Computed values

r2SCAN run on C1 Co2 I3 N4 Ti10 [P-4m2] finished: heat of formation = -1.12 eV atom⁻¹
r2SCAN run on Nd2 Ni1 O5 Pd1 [P4_1] finished: heat of formation = -2.42 eV atom⁻¹
r2SCAN run on Be4 C3 Si1 [P-4m2] finished: heat of formation = -0.26 eV atom⁻¹
r2SCAN run on Ba2 O12 Sr2 Tl1 V3 [R-3m] finished: heat of formation = -2.93 eV atom⁻¹